Task: estimate the GGA-PBEsol result for In replacing Ge (site 1 of 2) in YGe₂NbO₈ (I4̄, No. 82) (site fraction 1/4).
Answer: largest local spin magnetic moment μ_spin 0.120 μ_B

Q: What does GGA-PBE give for Sc₂CdSe₄ (P4̄2m, No. 111)?
A: The mean electronic dielectric constant ε∞ is 6.061 and the orientationally averaged refractive index in the long-wavelength limit is 2.462.

Task: estimate the GGA-PBE result for the ZnNiAs₂Te₂(110) surface (Pmn2₁, No. 31) (8.2 Å thick film) (remark: doubtful: it includes the strain energy of another functional's geometry).
Answer: surface energy per unit area 0.3 J/m2

Q: What does WC give for Ta3Nb2C5 (I4/mmm)?
A: The formation energy is -0.7 eV/atom.